Simulation summary

Crystal, Symmetry, System, Functional, Result
defect chalcopyrite zinc gallium selenide, -, -, PET-OMAD-S (machine-learned potential), ΔH_f -0.6 eV per atom
strontium gallium tantalate (Sr2GaTaO6), "I4/m, tetragonal", uniaxial strain ε = -3% along [001], HSE06@PBE, calculated bandgap 6.0 eV
ordered Mg0.5Zn0.5Al2O4, "F-43m, cubic", -, rigid-ion Morse (force field), frequency of the lowest Γ-point optical mode (negative values denote imaginary frequencies) 214.3 cm-1
Al2ZrO5, "Cmcm, orthorhombic", +2% isotropic strain within the (001) plane, DFT (PBEsol), calculated smallest direct gap 4.773 eV